Calculated properties

With r2SCAN, we obtain for TiTa3Ga2C2 (P3m1) (remark: metallic, and in good metals electrons carry most of the heat) a ratio of bulk to shear moduli (K/G) of 1.62, a speed of sound (longitudinal) of 5.66 km s⁻¹, a transverse wave speed c_T of 3.30 km s⁻¹, an average sound velocity of 3.66 km s⁻¹, a Debye temperature (Θ_D) of 452 K and a minimum lattice thermal conductivity of 1.2 W/m-K.
Calculations on AgNb4P2S20 (C2/c) with r²SCAN+rVV10 yield a mass density of 3.26 g/cm^3.
Calculations on C26H20B2F8N8Pd (P-1) with r²SCAN+rVV10 yield an E_hull of 237 meV per atom, a cohesive energy per atom of 5.22 eV/atom and a mass density of 1.91 g/cm^3.
Calculations on CuInUSe3 (Cmcm) with r²SCAN+rVV10 yield a net magnetization of 0.00 Bohr magnetons per atom.
Calculations on Na6Au7Cd16 (Fm-3m) with r2SCAN yield an intraband plasma frequency of 3.96 eV, an rms Fermi velocity ⟨v_F²⟩^(1/2) of 6.16 ×10⁵ m/s and a ρλ of 21.4 ×10⁻¹⁶ Ω m².
With r2SCAN, we obtain for Sc4MgRhCu2 (R-3m) a stiffness matrix element C11 of 135 GPa, a stiffness matrix element C12 of 72.9 GPa, a stiffness matrix element C13 of 53.5 GPa, a stiffness matrix element C33 of 152 GPa, a stiffness matrix element C44 of 27.9 GPa and a stiffness matrix element C14 of -4.7 GPa.
With r2SCAN, we obtain for LaMgZn2Ge2 (P-3m1) an avg. Bader vol. (La) of 23.5 Å^3, an avg. Bader vol. (Mg) of 6.3 Å^3, an avg. Bader vol. (Zn) of 18.0 Å^3 and an avg. Bader vol. (Ge) of 26.7 Å^3.
Calculations on Cs2Po2Se3 (C2/m) with r²SCAN+rVV10 yield an enthalpy of formation of -0.73 eV/atom.